Computed values

Ir2LaP2 (P4/nmm, tetragonal); r²SCAN; average Bader charge of La: 1.60 e; average Bader charge of Ir: -0.57 e; average Bader charge of P: -0.22 e
PdSiTe4 (Cmc2_1, orthorhombic); r2SCAN+rVV10; average Bader charge of Pd: -0.34 e; average Bader charge of Si: 0.72 e; average Bader charge of Te: -0.10 e
B2MgRh5Zr2 (P4/mbm, tetragonal); r²SCAN; average Bader charge of Mg: 1.58 e; average Bader charge of Zr: 1.75 e; average Bader charge of Rh: -0.96 e; average Bader charge of B: -0.15 e
YAuSb (P63/mmc); r²SCAN; average Bader charge of Y: 1.77 e; average Bader charge of Au: -1.02 e; average Bader charge of Sb: -0.75 e